GdSF (space group P4/nmm) by GGA-PBE => shear modulus of elasticity 50 GPa, Young's modulus of elasticity 128 GPa
2H-barium nickelate (space group P63/mmc, no. 194) by r2SCAN+U => shear modulus of elasticity 29 GPa, Young's modulus of elasticity 80 GPa
ScRu2Pd2Al3 (space group P-4m2) by r²SCAN => shear modulus of elasticity 84 GPa, Young's modulus of elasticity 219 GPa
BaZn4SiAs2 (space group P4/mmm, no. 123) by r²SCAN => shear modulus of elasticity 28 GPa, Young's modulus of elasticity 73 GPa
HoPt2Ge (space group Pnma, no. 62) by GGA-PBE => shear modulus of elasticity 48.2 GPa, Young's modulus of elasticity 130 GPa
NaGaH4 (sodium gallium hydride) (space group Ama2, no. 40) by r²SCAN => shear modulus of elasticity 8.5 GPa, Young's modulus of elasticity 21 GPa
MgTa2O6 (magnesium tantalate) (space group P42/mnm, no. 136) by r²SCAN => shear modulus of elasticity 102 GPa, Young's modulus of elasticity 259 GPa
Mg6O6S (space group P2, no. 3) by r2SCAN+rVV10 => shear modulus of elasticity 54.3 GPa, Young's modulus of elasticity 135 GPa
LaRhPb (space group P-62m, no. 189) by r²SCAN => shear modulus of elasticity 20 GPa, Young's modulus of elasticity 55 GPa
Zr2Re3Ru (space group P63/mmc, no. 194) by GGA-PBE => shear modulus of elasticity 69.6 GPa, Young's modulus of elasticity 191 GPa
T2-phase Ta5GeB2 by r²SCAN => shear modulus of elasticity 167 GPa, Young's modulus of elasticity 409 GPa
Ti2W4Ni3B6 (space group Immm, no. 71) by r²SCAN => shear modulus of elasticity 212.4 GPa, Young's modulus of elasticity 517 GPa
IrSiO4 (space group P-421m, no. 113) by GGA-PBE => shear modulus of elasticity 145 GPa, Young's modulus of elasticity 367 GPa
GeTe2 (space group P42/nmc) by r2SCAN+rVV10 => shear modulus of elasticity 9.4 GPa, Young's modulus of elasticity 25.6 GPa
SrAu2GeSe4 (space group I222, no. 23) by r2SCAN+rVV10 => shear modulus of elasticity 9.9 GPa, Young's modulus of elasticity 26.9 GPa
PdCuAu (space group I4mm, no. 107) by r²SCAN => shear modulus of elasticity 40.5 GPa, Young's modulus of elasticity 113 GPa
ScNiB4 (space group Cmmm) by r²SCAN => shear modulus of elasticity 156 GPa, Young's modulus of elasticity 379 GPa
SrNi2Si2 (space group I4/mmm, no. 139) by r²SCAN => shear modulus of elasticity 50 GPa, Young's modulus of elasticity 121 GPa
CrSi2 (chromium disilicide) (space group P6422, no. 181) by GGA-PBE => shear modulus of elasticity 157 GPa, Young's modulus of elasticity 372 GPa; vs experiment: shear modulus = 147 GPa, Young's modulus = 347 GPa
BaCr2As2 (space group I4/mmm, no. 139) by r²SCAN => shear modulus of elasticity 30 GPa, Young's modulus of elasticity 77 GPa
RbWMo2S3 (space group Pm, no. 6) by r2SCAN+rVV10 => shear modulus of elasticity 23 GPa, Young's modulus of elasticity 59 GPa
Ar2NaIF6 (space group Fm-3m, no. 225) by r²SCAN => shear modulus of elasticity 7.5 GPa, Young's modulus of elasticity 20 GPa
Sc3Ni3AlSi2 (space group P-62m, no. 189) by r²SCAN => shear modulus of elasticity 76 GPa, Young's modulus of elasticity 190 GPa
Bi2CdS4 (space group C2/m, no. 12) by r2SCAN+rVV10 => shear modulus of elasticity 18 GPa, Young's modulus of elasticity 47 GPa